DFT results

r2SCAN molecular dynamics gives one impact of a neutral 25 eV F atom on bare TiN(100) (incident along the normal, aimed at a point 0.1 Å from the highest Ti atom, on a line that passes 0.10 Å from Ti 0.2 Å below the top and 0.10 Å from N 2.2 Å below the top, slab at 0 K) (remark: one trajectory, not a mean) a max. F depth relative to the highest host atom (positive below, negative above) of -0.89 Å, a minimum projectile–N distance along the trajectory of 2.24 Å, a minimum projectile–Ti distance along the trajectory of 1.10 Å, a largest recoil energy imparted to any one titanium atom of the target of 17.32 eV and a largest recoil energy imparted to any one nitrogen atom of the target of 3.18 eV.